{"compound": "tetragonal SnSiO4", "space_group": "I41/amd", "method": "MACE-MPA-0 (machine-learned potential)", "volume per atom [Å³ per atom]": 11}
{"compound": "hexagonal Na2LiSb", "space_group": "P63mc", "method": "MACE-MPA-0+D3(BJ) (machine-learned potential)", "volume per atom [Å³ per atom]": 23}
{"compound": "monoclinic GeSi5N8", "space_group": "Pm", "system": "neutral N vacancy (site 8 of 8), 28 atoms per supercell", "method": "HSE", "remark": "doubtful: the run may have ended in a false, metastable or unconverged electronic or spin state", "computed max. energy gap near EF [eV]": 2.804, "computed gap between the highest occupied and lowest unoccupied levels [eV]": 0.000, "net magnetic moment of the simulation cell (spin only) [μB]": 0.019, "maximum local spin moment [μB]": 0.002}
{"compound": "orthorhombic HfO2 (hafnia)", "space_group": "Pbca", "system": "(001) slab, 5.1 Å thick film", "method": "GGA-PBE", "E_vac − E_VBM [eV]": 7.1}
{"compound": "tetragonal TaVRu2", "space_group": "P4/mmm", "system": "(110) slab, 4.1 Å thick film", "method": "rSCAN", "work function [eV]": 4.6}
{"compound": "rhombohedral MgZn2O3", "space_group": "R3", "method": "GGA-PBEsol", "volume per atom [Å³ per atom]": 12}
{"compound": "La", "system": "(0001) film, about 12 Å thick", "method": "GGA-PBEsol", "work function [eV]": 3.3}
{"compound": "orthorhombic Ti2PtPdSi2", "space_group": "Pmn21", "system": "(100) slab, 7.6 Å thick film", "method": "r²SCAN", "computed bandgap [eV]": 0.0}
{"compound": "rhombohedral Li4TaBiV2O12", "space_group": "R3", "method": "GGA-PBEsol", "remark": "doubtful", "me* [m₀]": 2.88}
{"compound": "triclinic HfTiN2", "space_group": "P1", "system": "neutral Hf vacancy (site 3 of 3), 24-atom cell, chemical potentials of the pure elements", "method": "SevenNet-0 (machine-learned potential)", "formation enthalpy [eV]": 3.3}
{"compound": "trigonal In3P2As", "space_group": "P3m1", "system": "Cd atom occupying an In lattice site (next to 3 As and 1 P), 1-in-12 replacement", "method": "GGA-PBE", "computed gap between the highest occupied and lowest unoccupied levels [eV]": 0.000}
{"compound": "InGaSe2", "space_group": "R3m", "system": "sheet, 1 layer", "method": "PET-OMAD-S+D3(BJ) (machine-learned potential)", "energy of cleavage [J/m²]": 0.5}
{"compound": "3C-SiC", "space_group": "F-43m", "system": "(110) surface, 20.1 Å film, hydrogen-capped", "method": "GGA-PBEsol", "conduction band minimum below the vacuum level [eV]": 3.6}
{"compound": "trigonal ScCu2GaO4", "space_group": "P-3m1", "system": "(11-20) slab, 7.7 Å thick film", "method": "r2SCAN+D3(BJ)", "E_vac − E_VBM [eV]": 4.3}
{"compound": "Ga3P3H2", "space_group": "R3m", "system": "sheet, 1 layer", "method": "PBE+D3(BJ)", "heat of formation [eV per atom]": -0.2}
{"compound": "rhombohedral AlInN2", "space_group": "R3m", "method": "r²SCAN", "computed max. energy gap near EF [eV]": 1.236, "computed gap between the highest occupied and lowest unoccupied levels [eV]": 1.236, "experiment": "Al0.5In0.5N (alloy, wurtzite, P63mc): optical gap 2.56 eV (film, sputtered on sapphire, degenerate n-type 10^20-10^21 cm-3, Burstein-Moss shifted)"}
{"compound": "alpha-quartz GeO2", "space_group": "P3221", "system": "(0001) surface, 7.6 Å film", "method": "GGA-PBEsol", "mean nearest-neighbour distance [Å]": 1.759, "slab thickness d between the centres of the outermost atoms [Å]": 5.556, "minimum distance between any two atoms [Å]": 1.729}
{"compound": "monoclinic In2Al3As5", "space_group": "Cm", "system": "neutral As vacancy (next to 4 Al), 30-atom cell, chemical potentials of the pure elements", "method": "GGA-PBEsol", "formation enthalpy [eV]": 3.9}
{"compound": "monoclinic KAgNa2Ti2O6", "space_group": "C2", "method": "SevenNet-0 (machine-learned potential)", "heat of formation [eV per atom]": -2.2}
{"compound": "Al3GaO6", "space_group": "R3", "system": "neutral O vacancy (site 1 of 2), 40-atom cell, from the pure elements", "method": "MACE-MPA-0 (machine-learned potential)", "formation enthalpy [eV]": 7.5}
{"compound": "CaO (quicklime)", "method": "r²SCAN", "remark": "doubtful: it includes the strain energy of another functional's geometry", "heat of formation [eV per atom]": -3.2, "experiment": "formation enthalpy -634.9 kJ/mol, or -3.29 eV/atom (cubic, 298 K)"}
{"compound": "tetragonal AgCuAl2", "space_group": "P4mm", "system": "(110) slab, 6.0 Å thick film", "method": "GGA-PBEsol", "mean nearest-neighbour distance [Å]": 2.630, "slab thickness d between the centres of the outermost atoms [Å]": 4.343, "minimum distance between any two atoms [Å]": 2.444}
{"compound": "tetragonal NbP (niobium phosphide)", "space_group": "I41md", "method": "r²SCAN", "heat of formation [eV per atom]": -1.1}
{"compound": "scheelite lanthanum niobate", "system": "(001) slab, 11.7 Å thick film", "method": "GGA-PBE", "mean nearest-neighbour distance [Å]": 1.965, "slab thickness d between the centres of the outermost atoms [Å]": 10.59, "minimum distance between any two atoms [Å]": 1.831}
{"compound": "tetragonal CsOs2O6", "space_group": "I41/amd", "system": "K atom occupying a Cs lattice site, 1-in-4 replacement", "method": "GGA-PBEsol", "substitutional energy [eV]": 0.4}
{"compound": "AuInTe2", "space_group": "R3m", "system": "Cd substituting for Au, 1 in 7", "method": "GGA-PBEsol", "substitutional energy [eV]": -0.2}
{"compound": "rhombohedral Sn2SeS3", "space_group": "R-3m", "method": "PW91", "remark": "doubtful: it includes the strain energy of another functional's geometry", "heat of formation [eV per atom]": -0.4}
{"compound": "α-tungsten disilicide", "system": "(110) slab, 9.1 Å thick film", "method": "LDA", "electronic DOS in a window of about ±0.2 eV centered on the Fermi energy [states/eV per atom]": 0.471}
{"compound": "CuGaSSe", "space_group": "Cc", "system": "(010) surface, 11.5 Å film", "method": "GGA-PBE", "remark": "doubtful: it includes the strain energy of another functional's geometry", "γ_surf [J/m²]": 0.3}
{"compound": "monoclinic VSnSe4", "space_group": "P2/m", "system": "ultrathin sheet, 1L nanosheet", "method": "GGA-PBE", "work function [eV]": 5.5}
{"compound": "orthorhombic TiSi (titanium monosilicide)", "space_group": "Cmmm", "system": "(100) slab, 7.3 Å thick film", "method": "GGA-PBE", "electronic DOS in a window of about ±0.2 eV centered on the Fermi energy [states/eV per atom]": 0.731}
{"compound": "AlN", "system": "(11-20) film, about 8 Å thick, with In for the outermost Al", "method": "PBE0@PBE", "E_vac − E_VBM [eV]": 6.0}